Calculated properties

monoclinic LuCo (space group P21/m) | HSE06 (remark: doubtful: it relaxed to a cell whose proportions differ from the given one's by over 8%) | calculated band gap: 0.00 eV